[HSEsol] Y2In2GaN5 (C2/m): calculated E_g = 2.31 eV